Simulation summary

| Formula | Symmetry | Case | Functional | Remark | Result |
|---|---|---|---|---|---|
| bare Ru(0001) | - | C atom (bonded to 2 H and 2 C, and to Ru of the surface) of intact adsorbed 3-hexyne, coverage 0.99 per nm² | PBEsol ΔSCF on r2SCAN+rVV10 geometries | not checked against measurements | core-level C 1s binding-energy shift (relative to C bonded to 2 H and 2 C in gaseous hexyne, after adding the adsorbate-free surface's work function) -1.28 eV |
| amorphous-phase Mo₆₅P₃₅ | - | quenched from the melt | DFT-PBEsol | a learned potential made the glass | shortest P–P distance 2.22 Å; d_min(P–Mo) 2.26 Å; shortest Mo–Mo distance 2.46 Å |
| Σ49 (853)[-111] symmetric tilt grain boundary in fcc Rh | - | - | DFT (r2SCAN) | not checked against measurements | work of separation, W_sep 3.92 J m⁻² |
| hydroxylated monoclinic HfO2(-111), with 2.3 terminal OH and 2.3 bridging OH per nm² | - | O atom (bonded to C and Si, and to Hf of the surface) of intact adsorbed (3-aminopropyl)triethoxysilane, coverage 0.76 per nm² | HSE06 ΔSCF on r2SCAN+rVV10 geometries | its lab check passed, but had no case like this; partly dissociated, with a bond stretched by over 18%; a bond of the surface opens | oxygen 1s ionisation energy referred to the adsorbate-free surface's vacuum level after calibration against a single measured line 536.32 eV; ΔEB(O 1s) relative to the substrate line 1.12 eV |
| monoclinic Ga₂O₃ | - | N_O, charge 0, spin 1/2, on the O site with 3 Ga at a mean 1.87 Å, about Cs symmetry, nucleus: O with 3 Ga at 1.84 to 1.95 Å, 2.99 Å from the atom with the most spin, mean of 2 alike | hybrid DFT (HSE06) | - | ¹⁷O A-tensor eigenvalue of smallest magnitude 0.75 MHz; ¹⁷O principal hyperfine coupling constant (middle by magnitude) 0.86 MHz; ¹⁷O principal hyperfine coupling constant (largest in magnitude) -5.36 MHz; core-polarization contribution to the ¹⁷O isotropic hyperfine coupling constant 1.46 MHz |
| intermetallic SrNiSn₃ | I4mm | structure optimized with r2SCAN | hybrid DFT (HSE06) | - | (ρ₀λ)_a, constant mean free path 18.0 ×10⁻¹⁶ Ω m²; (ρ₀λ)_c, constant mean free path 23.8 ×10⁻¹⁶ Ω m²; ρλ (constant λ, from direction-averaged σ) 19.6 ×10⁻¹⁶ Ω m² |
| wet-chemical oxidation of the Si-H bond in a Si(GeH₃)(SiH₃)₂-H cluster representing SiGe by aqueous HO₂⁻ | - | microsolvated by 3 additional waters, etchant at 1 mol L⁻¹, alternative to the lowest-energy path found, oxidation in a single step | ωB97M-V/SMD//B3LYP-D4 | this method missed its lab check; probably too high, as this functional overestimates saddles with a long O-O bond | Δ‡G at 25 °C (greatest increase from the reactants or any preceding local minimum) 100.0 kJ/mol |
| a-Al₂O₃ slab with 7.2 surface OH per nm² | - | inhibitor layer of trichloro(propyl)silane (bound by Si(nPr)Cl3 + H* → SiC3H7Cl2* + HCl), 1.11 nm² periodic slab model | r2SCAN+rVV10 | this method missed its lab check on layers' densities and losses; one patch of a glass that a learned potential made; the slab has a lower form | full-layer coverage, until sites run out or further molecules gain over 0.8 eV less than the first 2.7 molecules per nm² |
| gas-phase reaction Ti(NH2)(OMe)3 → Ti(NH2)(OMe)2 + OMe | - | - | a collision-limit estimate on r2SCAN-D4//PBE0-D3(BJ) | not checked against measurements | log10 of an upper bound on the high-pressure rate constant in s⁻¹ at 200 °C -24.7; log10 of an upper bound on the high-pressure rate constant in s⁻¹ at 300 °C -17.1; log10 of an upper bound on the high-pressure rate constant in s⁻¹ at 400 °C -11.7 |
| P4mm BaTiO₃(001) ferroelectric capacitor with SrO-terminated SrRuO₃(001) top and bottom electrodes in short circuit | - | 17 cation planes thick, ending in TiO2, cubic perovskite SrRuO3 strained to fit the film, abrupt single-domain model, with Hf in place of all the outermost cations at its top interface, polarized away from the top interface, planes counted from the interface that the polarization points away from | r2SCAN+rVV10 | not checked against measurements | out-of-plane polar cation–anion displacement in cation layer 7 0.10 Å; out-of-plane polar cation–anion displacement in cation layer 8 0.08 Å; out-of-plane polar cation–anion displacement in cation layer 9 0.10 Å; out-of-plane polar cation–anion displacement in cation layer 10 0.08 Å; out-of-plane polar cation–anion displacement in cation layer 11 0.10 Å; out-of-plane polar cation–anion displacement in cation layer 12 0.08 Å |
| Sb in place of one Ru atom 4.2 Å below the Ru/Si-terminated CsCl-type RuSi(110) surface | - | - | rev-vdW-DF2 | - | Sb z-coordinate relative to the top atoms of the clean slab (positive towards vacuum) -4.12 Å; Sb off-centering distance 0.12 Å; r(Sb–nearest Si) 2.69 Å; r(Sb–nearest Ru) 2.82 Å; Bader charge on Sb 0.22 e; maximum atomic displacement d_max in the host 0.31 Å |
| Ca-doped tetragonal (P42/nmc) HfO₂ with Ca on 3.12% of cation sites and compensating vacancies on 1.56% of O sites | - | lattice-matched to the polar phase's (001) plane under -2% biaxial strain, own minimum-energy orientation, cation disorder from a single Hf₃₁CaO₆₃ SQS | r2SCAN+rVV10 | - | volume per cation site 32.19 Å3; average in-plane stress (positive = tensile, negative = compressive) -8.9 GPa |
| process AlHI(g) + e⁻ → AlI(g) + H⁺(g) + 2e⁻ | - | - | PBE0-D3(BJ)//ωB97X-D3(BJ) | not checked against measurements | 0 K thermochemical limit for the reaction 15.24 eV |
| ferroelectric o-phase (Pca21) HfO₂ (001) layer between two grounded V-terminated VN (111) contacts | - | 8 cation planes thick, rock-salt VN strained to fit the film, abrupt single-domain model, polarization counted from cubic fluorite, at the interface that the polarization points toward | r2SCAN+rVV10 | not checked against measurements | film–electrode spacing, measured from the outermost cations to the first electrode plane 2.48 Å; buckling of the first electrode layer 0.30 Å; σ_Bader (electrode half next to the interface) 1.63 e/nm²; mean O Bader charge (outermost O sites of the film) -1.32 e; maximum O–cation rumpling at the film's termination (positive for O outward) 0.97 Å |
| beta-Si₃N₄ | - | (Hᵢ–Oᵢ) defect complex, charge 0, spin 1/2, about C1 symmetry, nucleus: Si with 4 N at 1.72 to 1.74 Å, 3.04 Å from the atom with the most spin | DD-PBE0 on HSE06 geometries | this charge is never the stable one | Voronoi spin population of the atom 0.000 electrons |
| zircon-type ZrSiO₄ | - | F_O | DD-RSH-CAM | - | dNN(F–Si) at q = +1 1.65 Å; Δr(F) from the lattice site, q = +1 0.18 Å; dNN(F–Zr) at q = -1 2.07 Å; Δr(F) from the lattice site, q = -1 0.16 Å |
| displacement of 4 H₂O from [Ni(H₂O)₆]²⁺(aq) by C₆H₁₅NO₃(aq) to form [Ni(C₆H₁₅NO₃)(H₂O)₂]²⁺(aq) | - | ligand, in any protonation state: triethanolamine | ωB97M-V/SMD//B3LYP-D4 with no outer waters | this method missed its lab check; the method's mean absolute error on like measurements is 8.1 log units | log10 of the association constant at 25 °C 11.8; ΔG°_rxn(25 °C) -67.1 kJ/mol |
| amorphous Ga-Zn oxide (Ga:Zn = 2:1) | - | O atom (neighbours Ga at 1.87 Å (which has 4 O), Ga at 1.91 Å (4 O), Zn at 2.03 Å (4 O), Zn at 2.24 Å (4 O); 2.66 Å from the defect) at an O vacancy holding one H (charge +1; as H on metal; the missing O was bonded to 2 Ga and 2 Zn; nearest metals Ga at 1.8 Å, Zn at 2.1 Å, Ga at 2.4 Å, Zn at 2.6 Å and Ga at 3.4 Å) | r2SCAN ΔSCF | not checked against measurements; a learned potential made the glass; without the cell's charged background, about 0.2 eV higher per unit of positive charge | XPS chemical shift ΔEb of the O 1s level relative to its mean in the defect-free film 0.74 eV |
| bimolecular surface reaction of WOF₄ and SiH₃ adsorbates to WOF₃ and SiH₃F adsorbates on the (110) face of tungsten | - | - | harmonic transition-state theory on RPBE//rev-vdW-DF2 | - | log10 of the forward reaction rate per site in s⁻¹ at unit coverages and 200 °C 6.9; log10 of the forward reaction rate per site in s⁻¹ at unit coverages and 300 °C 8.0; log10 of the forward reaction rate per site in s⁻¹ at unit coverages and 400 °C 8.8; log10(k_rev/s⁻¹) at 300 °C, per site at unit coverages -2.7 |
| one additional Zn atom in normal-density a-SiO₂ (bond-switching model) | - | charge state q = 0, lowest-energy site per supercell, averaged over supercells | HSE06 on r2SCAN geometries | not checked against measurements; the glass is a bond-switching model | solution energy referenced to the isolated Zn atom 0.10 eV |
| intermetallic Al₃Sc | Pm-3m | Iᵢ, most stable site, I takes a site of Al and pushes that atom out, I next to 10 Al and 4 Sc, host Al displaced off the lattice sites, I taken from I2 gas | PBEsol on rescaled r2SCAN geometries | not checked against measurements; the small cell strains the interstitial, raising its energy | solution energy E_sol excluding zero-point energy 5.17 eV; energy of solution corrected for zero-point vibrations using r2SCAN frequencies 5.18 eV |
| an O vacancy near the interface of HfO2 on Si(001) | - | 0.3 Å into the amorphous HfO2 from interface 1, the upper (001) face of Si against HfO2, at a site bonded to 1 Hf + 2 Si | TASK | one site in one model; one charge is only metastable; the defect moves or rebonds away from this site; a nearby site is lower; a lower structure may be missing; the same calculation in HSE06 missed its lab check | trap energy ET − EV for the +2/0 transition, referenced to the Si valence band -0.49 eV |
| Mn_Al substitution at the Σ3 (112)[1-10] STGB in CsCl-type RuAl | - | 1.15 solutes per nm² of boundary | RPBE | not checked against measurements | segregation energy from the same sort of site in bulk RuAl (negative if bound) at the most stable site -0.12 eV |
| the reaction SiHI* → SiH* + I* on Si-terminated NbSi2(10-12) | - | - | r2SCAN+rVV10//rev-vdW-DF2 | the same calculation in rev-vdW-DF2 missed its lab check; the saddle is mainly another motion than the bond's breaking | reaction barrier measured from the adsorbed reactant 0.52 eV |
| (011)-oriented surface of P21/c monoclinic Hf₀.₅Zr₀.₅O₂ | - | with water at a chemical potential of -1.0 eV from a free molecule's energy at 0 K, lowest termination found | r2SCAN+rVV10 | not checked against measurements | water coverage 8.0 H2O per nm² |
| pair of neutral Ar and I atoms in vacuum | - | lowest-lying state found, central collision (b = 0), energy in the centre-of-mass frame | scalar-relativistic ωB97M-V | not checked against measurements | r_min(E = 1000 eV) 0.600 Å; r_min(E = 3000 eV) 0.4049 Å |
| rock salt MgO | - | V_Mg, charge 0, spin 1, about D4h symmetry, nucleus: O with 5 Mg at 2.14 to 2.23 Å, with the most spin, mean of 2 alike | hybrid DFT (HSE06) | HSE06, which gave the structure, may spread the hole too far | ¹⁷O hyperfine coupling (Axx + Ayy + Azz)/3 -23.4 MHz; b(¹⁷O) in A∥ = a + 2b -58.4 MHz; oxygen-17 quadrupole coupling constant (QCC) -14.7 MHz; EFG asymmetry parameter η 0.00; Voronoi spin population of the atom 0.787 electrons; spin-up minus spin-down s occupation in the atom's PAW sphere 0.012 electrons |
| the reactant complex of the gas-phase oxidative addition CoCp(CO) + CH3CH2I → Co(C2H5)CpI(CO) | - | triplet | ωB97M-V//ωB97X-D3(BJ) | not checked against measurements | enthalpy change from the free reactants at 298 K -30.9 kJ/mol |
| solution-phase exchange [Si(C₂H₄NO₂)(OH)₄]⁻ + C₂H₅NO₂ ⇄ [Si(C₂H₄NO₂)₂(OH)₃]⁻ + H₂O (solvent: water) | - | ligand, in any protonation state: glycinate | DLPNO-CCSD(T)/CBS//B3LYP-D4 plus ωB97M-V/SMD solvation with no outer waters | not checked against measurements, and ωB97M-V/SMD's mean absolute error on binding constants is 8.1 log units | decadic logarithm of Keq at 25 °C -4.3 |
| N on O's site in amorphous In-Ga-Zn oxide (In:Ga:Zn = 2:2:1) | - | at an O site originally bonded to Ga at 1.83 Å, Ga at 1.87 Å, In at 2.19 Å, Fermi level at the conduction band minimum, against ½N2 and ½O2 | HSE06 (relaxed in HSE06) | a learned potential made the glass; not checked against measurements, and a related check on crystals missed; one site in one model | E^f (q = +1) 5.98 eV; E^f (q = 0) 5.06 eV; E^f (q = -1) 4.27 eV |
| gas-phase dissociative ionization e⁻ + Zr(OMe)4(CO) → Zr(OMe)4 + CO⁺ + 2 e⁻ | - | - | ωB97M-V//ωB97X-D3(BJ) | not checked against measurements | 0 K thermochemical limit for the reaction 14.30 eV |
| the transition state of the gas-phase protolysis TiF4 + (CH3)3CNH2 → Ti((CH3)3CNH)F3 + HF | - | singlet path | ωB97X-D3(BJ) | - | d(H–F) of the forming bond 1.01 Å; Mayer bond index for the forming H-F bond 0.74 |